Formula	Case	Functional	Remark	E_B(Hf 4f7/2) (adsorbate-free surface E_vac = 0, calibrated to one experimental line) [eV]
aminated monoclinic HfO₂(001) (bridging NH₂: 3.8 nm⁻², bridging OH: 3.8 nm⁻²)	surface Hf atom (bonded to 6 O; 1.7 Å below the adsorbate-free surface's top heavy atom) beside reacted Sn(NMe2)4 (turned into C8H25N4Sn (with H from the slab, on Hf and N)), θ = 0.95 nm⁻²	PBEsol ΔSCF on r²SCAN+rVV10 geometries	its lab check passed, but had no case like this; the surface is metastable, as it has a lower form; its calibration, in a metal, may not carry over; other products may be lower; less sure for a transition metal in a compound	19.99